We ran DFT-r2SCAN on the (001) surface of scandium iron silicide (Sc₃Fe₂Si₃) [#63] (ScSi termination above Sc) and found that its WF is 3.55 eV.

When antisite antimony on the aluminum sublattice in gallium aluminum antimonide (GaAl₃Sb₄) [#215] is calculated with r2SCAN+rVV10 with HSE06 band edges, the (2+/1+) charge transition level above the VBM is 0.48 eV, the (2+/1+) charge transition level below the CBM is 0.65 eV, the (1+/0) charge transition level above the VBM is 0.85 eV and the (1+/0) charge transition level below the CBM is 0.27 eV.

We ran r2SCAN with HSE06 band edges on promethium replacing copper in CuBaSF [#129] (remark: further charges may be stable) and found that its PL FWHM (300 K, hole capture, initial charge +1) is 0.35 eV.

When selenium replacing antimony in half-Heusler RhZrSb (in the growth limit that most favours this defect) is calculated with r2SCAN with HSE06 band edges (remark: further charges may be stable), the defect formation energy at mid-gap is 0.95 eV.

When an aluminum self-interstitial in indium aluminum arsenide (InAl₂As₃) [#9] is calculated with r2SCAN+rVV10 with HSE06 band edges (remark: further charges may be stable), the ZPL of the conduction-band-to-defect transition (initial charge state +3) is 1.18 eV, the E_rel (e⁻ capture at q = +3) is 0.09 eV, the peak photon energy emitted if electron capture by the +3 charge state is radiative is 1.08 eV and the emission FWHM at 300 K for electron capture in charge state +3 is 0.16 eV.

When Al on Ga's site next to interstitial Ga in wurtzite GaN [P63mc] is calculated with DFT-r2SCAN (remark: Al_Ga–Ga_i(+3) has rearranged away from the named sites), the metastable (3+/2+) charge transition level above the VBM is 1.74 eV.

When phosphorus replacing sulfur in yttrium sulfide (Y₂S₃) [#62] (Wyckoff site 4c, atomic coordinates 0.12, 0.25, 0.94) is calculated with DFT-HSE06, the (3+/1+) charge transition level above the VBM is 0.54 eV, the (3+/1+) charge transition level below the CBM is 0.91 eV, the (1+/1−) charge transition level above the VBM is 1.24 eV and the (1+/1−) charge transition level below the CBM is 0.21 eV.

We ran DD-RSH-CAM on a vacancy on the zinc sublattice in lanthanum zinc gallium selenide (La₃ZnGaSe₇) [#173] and found that its (2+/1+) charge transition level above the VBM is 0.32 eV, its (2+/1+) charge transition level below the CBM is 2.37 eV, its (1+/0) charge transition level above the VBM is 0.34 eV, its (1+/0) charge transition level below the CBM is 2.35 eV, its (0/2−) charge transition level above the VBM is 0.63 eV and its (0/2−) charge transition level below the CBM is 2.06 eV.

When a vacancy on the hafnium sublattice in copper hafnium selenide (Cu₂HfSe₃) [#12] (in the growth limit that most favours this defect) is calculated with r2SCAN with HSE06 band edges (remark: further charges may be stable), the formation energy E_f of the defect with charge 0 for a Fermi level at the top of the valence band is 2.25 eV, the formation energy E_f of the defect with charge -3 for a Fermi level at the top of the valence band is 3.97 eV and the formation energy E_f of the defect with charge -4 for a Fermi level at the top of the valence band is 5.68 eV.

We ran DFT-r2SCAN on the (010) surface of Sm3Ru [Pnma] (ending in Sm over SmRu) and found that its Δz of surface Sm (positive away from the slab center) is -0.11 Å.

When Ca vacancy in Ca6Bi2AsP [P21/c] (site 4e at 0.36 0.2 0.05) is calculated with r2SCAN+rVV10 with HSE06 band edges, the (3+/2+) charge transition level above the VBM is 0.00 eV, the (3+/2+) charge transition level below the CBM is 1.37 eV, the (2+/1−) charge transition level above the VBM is 0.41 eV, the (2+/1−) charge transition level below the CBM is 0.96 eV, the (1−/2−) charge transition level above the VBM is 0.52 eV and the (1−/2−) charge transition level below the CBM is 0.85 eV.

We ran DFT-r2SCAN on the double perovskite YbSr₂SbO₆(001) surface (O termination above 2 Sr, from the bulk band edges) and found that its ionization potential is 3.75 eV.

We ran r2SCAN with HSE06 band edges on the hydrogen interstitial in lead titanium oxide (Pb₅Ti₅O₁₄) [#1] (remark: further charges may be stable) and found that its zero-phonon line for hole capture in charge state 0 is 1.22 eV.

When a neutral Ni vacancy in La6Ni2Pd [Immm] (site 4g at 0 0.13 0, Ni-rich) is calculated with DFT-r2SCAN, the defect formation enthalpy ΔHf is 0.99 eV.

We ran r2SCAN with HSE06 band edges on the hydrogen interstitial in Cu₂La₂O₂TeS [#99] (in the growth limit that most favours this defect) and found that its defect formation energy at mid-gap is 1.43 eV.

When a vacancy on the oxygen sublattice in ScBa₂O₃F [#107] (Wyckoff site 4b, x = 0, y = 0.5, z = 0.14) is calculated with DD-RSH-CAM (remark: further charges may be stable), the (2+/1+) charge transition level above the VBM is 3.82 eV, the (2+/1+) charge transition level below the CBM is 2.68 eV, the (1+/0) charge transition level above the VBM is 4.89 eV and the (1+/0) charge transition level below the CBM is 1.61 eV.

We ran r2SCAN with HSE06 band edges on silicon replacing boron in dolomite-type BaTiB₂O₆ (remark: further charges may be stable; The perfect crystal gains by a distortion that a defect or a carrier set off in another calculation, so it is probably unstable at 0 K, and these numbers are for the undistorted form) and found that its (1+/0) charge transition level above the VBM is 3.25 eV and its (1+/0) charge transition level below the CBM is 0.99 eV.

We ran r2SCAN+rVV10 on the (010) surface of barium bismuth indium sulfide (Ba₂BiInS₅) [#36] (S termination above S, from the bulk band edges) and found that its ionization potential is 6.09 eV.

When fluorine replacing oxygen in CsYSe₂O₈ [#164] (2d position (1/3, 2/3, 0.09), host decomposition products as chemical reservoirs) is calculated with r2SCAN with HSE06 band edges (remark: The perfect crystal gains by a distortion that a defect or a carrier set off in another calculation, so it is probably unstable at 0 K, and these numbers are for the undistorted form), the defect formation energy at mid-gap is 1.11 eV.

When Al vacancy in Al2SiO5 [Pnnm] (site 4e at 0 0 0.24) is calculated with r2SCAN with HSE06 band edges, the number of unpaired electrons (q = -2) is 1 and the number of unpaired electrons (q = -3) is 0.00.

When ZnC₄N₆ [#62] is calculated with r2SCAN+rVV10, the calculated monolayer energy gap is 5.58 eV and the calculated lowest single-layer direct bandgap is 5.62 eV.

We ran r2SCAN+rVV10 with HSE06 band edges on the hydrogen interstitial in lithium tin selenide (Li₂SnSe₃) [#9] and found that its number of unpaired electrons (q = +1) is 0.00, its number of unpaired electrons (q = 0) is 1 and its number of unpaired electrons (q = -1) is 0.00.

When paired Ag-on-Hg and Hg-on-Ag antisites in silver mercury aluminum sulfide (AgHg₂AlS₄) [#121] (charge: 0) is calculated with DFT-r2SCAN, the formation energy of a close antisite pair is 0.23 eV.

We ran DFT-r2SCAN on a defect pair of a vacancy on the zinc sublattice and the hydrogen interstitial in cubic ZnTe (remark: v_Zn–H_i(-3) is lower with its parts further apart) and found that its binding energy Eb for (V_Zn-Hᵢ)³⁻ from V_Zn²⁻ + Hᵢ¹⁻ (positive = bound) is -0.62 eV.